gas-phase reaction [Y(OSiMe3)3]2 → 2 Y(OSiMe3)3 | ωB97M-V//PBE0-D3(BJ) (remark: not checked against measurements) | 298 K dissociation enthalpy: 313.2 kJ/mol | Gibbs free energy change of the reaction at 298 K and 1 bar: 215 kJ/mol | Gibbs free energy change of the reaction at 500 K and 1 bar: 146 kJ/mol | Gibbs free energy change of the reaction at 700 K and 1 bar: 79 kJ/mol
gas-phase reaction Ti2F8 → 2 TiF4 | r2SCAN+rVV10//PBE0-D3(BJ) (remark: not checked against measurements) | Δ_dissH(298 K): 41.6 kJ/mol
gas-phase reaction Cu3Cl3 → 3 CuCl | ωB97M-V//PBE0-D3(BJ) (remark: not checked against measurements; unsure, as CCSD(T) disagrees) | Δ_dissH(298 K): 520.1 kJ/mol
gas-phase reaction [La(NHMe)3]2 → 2 La(NHMe)3 | ωB97M(2)//PBE0-D3(BJ) (remark: not checked against measurements) | 298 K dissociation enthalpy: 203.4 kJ/mol
gas-phase reaction [Y(SH)3]2 → 2 Y(SH)3 | ωB97M-V//PBE0-D3(BJ) (remark: not checked against measurements) | 298 K dissociation enthalpy: 271.2 kJ/mol | Gibbs free energy change of the reaction at 298 K and 1 bar: 209 kJ/mol | Gibbs free energy change of the reaction at 500 K and 1 bar: 167 kJ/mol | Gibbs free energy change of the reaction at 700 K and 1 bar: 125 kJ/mol
gas-phase reaction [MnI2]2 → 2 MnI2 | ωB97M-V//PBE0-D3(BJ) (remark: not checked against measurements; spin-contaminated; a ground state's spin is unsure) | 298 K dissociation enthalpy: 147.2 kJ/mol | Gibbs free energy change of the reaction at 298 K and 1 bar: 96 kJ/mol | Gibbs free energy change of the reaction at 500 K and 1 bar: 60 kJ/mol | Gibbs free energy change of the reaction at 700 K and 1 bar: 23 kJ/mol
gas-phase reaction [B(tBu)3]2 → 2 B(tBu)3 | r2SCAN-D4//PBE0-D3(BJ) (remark: not checked against measurements; the dimer is a loose pair) | 298 K dissociation enthalpy: 15.6 kJ/mol
gas-phase reaction [Y(nPr)3]2 → 2 Y(nPr)3 | ωB97M(2)//PBE0-D3(BJ) (remark: not checked against measurements) | 298 K dissociation enthalpy: 199.3 kJ/mol
gas-phase reaction Nb2F10 → 2 NbF5 | RPBE//PBE0-D3(BJ) (remark: not checked against measurements) | Δ_dissH(298 K): 10.9 kJ/mol
gas-phase reaction [Be(NEt2)2]2 → 2 Be(NEt2)2 | PBE0-D3(BJ) (remark: not checked against measurements) | 298 K dissociation enthalpy: 210.0 kJ/mol | entropy of reaction at 298 K and 1 bar: 259 J/(mol K)
gas-phase reaction [GaHMe2]2 → 2 GaHMe2 | ωB97M(2)//PBE0-D3(BJ) (remark: not checked against measurements) | 298 K dissociation enthalpy: 98.6 kJ/mol
the gas-phase reaction [In(SiH3)3]2 → 2 In(SiH3)3 | CCSD(T)//PBE0-D3(BJ) (remark: not checked against measurements) | 298 K dissociation enthalpy: 71.0 kJ/mol
gas-phase reaction [Lu(NEt2)3]2 → 2 Lu(NEt2)3 | ωB97M-V//PBE0-D3(BJ) (remark: not checked against measurements) | 298 K dissociation enthalpy: 251.5 kJ/mol | Gibbs free energy change of the reaction at 298 K and 1 bar: 178 kJ/mol | Gibbs free energy change of the reaction at 500 K and 1 bar: 128 kJ/mol | Gibbs free energy change of the reaction at 700 K and 1 bar: 80 kJ/mol
gas-phase reaction [Ca(OH)2]2 → 2 Ca(OH)2 | CCSD(T)//PBE0-D3(BJ) (remark: not checked against measurements) | 298 K dissociation enthalpy: 265.9 kJ/mol
the gas-phase reaction [GaPh3]2 → 2 GaPh3 | r2SCAN-D4//PBE0-D3(BJ) (remark: not checked against measurements; the dimer is a loose pair) | 298 K dissociation enthalpy: 61.4 kJ/mol
gas-phase reaction [LiF]2 → 2 LiF | CCSD(T)//PBE0-D3(BJ) | 298 K dissociation enthalpy: 253.5 kJ/mol